{"compound": "tetragonal Ir5Ru3", "space_group": "No. 123", "method": "DFT (PBEsol)", "remark": "doubtful", "density of states N(E) averaged over approximately E_F ± 0.2 eV [states/eV per atom]": 0.883}
{"compound": "monoclinic AlGaP2O8", "space_group": "No. 5", "method": "BEEF-vdW", "cell volume per atom [Å^3/atom]": 14.7}